Simulation summary

- Ru(tmm)(CO)3 adsorbed on Ru(10-15) precovered with 8.9 CO per nm², 1.69 nm² cell, tmm: trimethylenemethane: rev-vdW-DF2 (remark: this method missed its lab check on clean surfaces; an adsorbed state may be short-lived; it may split as it lands) adsorption energy relative to that on the clean surface (positive = destabilized) 2.03 eV